First-principles data

We ran r2SCAN meta-GGA on the (100) surface of Li$_{2}$TlAsS$_{4}$ [I$\bar{4}$2m] (film thickness 9.9 Å) and found that its γ$_{surf}$ is 0.30 J m⁻².

We ran TM on the (010) surface of MgLa$_{2}$ZrO$_{6}$ [P2$_{1}$/c] (film thickness 11.5 Å) (remark: doubtful: it includes the strain energy of another functional's geometry) and found that its γ$_{surf}$ is 1.34 J m⁻².

When the (110) surface of TaIrZn2 [F-43m] (8.7 Å film) is calculated with WC (remark: doubtful: it includes the strain energy of another functional's geometry), the γ$_{surf}$ is 2.16 J m⁻².

We ran PBEsol+D3(BJ) on the (11$\bar{2}$0) surface of InGaAlAs$_{3}$ [P3m1] (film thickness 8.2 Å) (remark: doubtful: it includes the strain energy of another functional's geometry) and found that its γ$_{surf}$ is 0.91 J m⁻².

We ran HISS+SOC on the (010) surface of InSn$_{3}$Bi [P2$_{1}$/m] (film thickness 6.0 Å) (remark: doubtful: it includes the strain energy of another functional's geometry) and found that its γ$_{surf}$ is 0.34 J m⁻².

When the (100) surface of ordered Ga$_{0.2}$Al$_{0.8}$P$_{0.2}$As$_{0.8}$ [Imm2] (film thickness 8.0 Å) is calculated with PET-MAD-S 1.6 (machine-learned potential), the γ$_{surf}$ is 0.84 J m⁻².

When the (110) surface of Ca3PbH2 [Cmcm] (20.8 Å film) is calculated with BEEF-vdW (remark: doubtful: it includes the strain energy of another functional's geometry), the γ$_{surf}$ is 0.82 J m⁻².

When the (110) surface of MgIr$_{4}$ [I4/m] (film thickness 12.9 Å) is calculated with r²SCAN+rVV10, the γ$_{surf}$ is 3.60 J m⁻².